- hydroxylated (001) face of monoclinic-phase HfO2 bearing 7.6 bridging OH groups per square nanometer, surface Hf atom (bonded to 6 O, and to F of the adsorbate; 1.0 Å below the adsorbate-free surface's top heavy atom) beside reacted ClF3 (split into ClF2 (on Hf and O) and F (on Hf)), adsorbate coverage of 0.95 per nm²: r2SCAN+rVV10 (remark: other products may be lower) shortest Hf–O bond length 2.01 angstrom, maximum bond distance r_max(Hf–O) 2.34 angstrom, hafnium–fluorine bond distance to the adsorbate 1.98 angstrom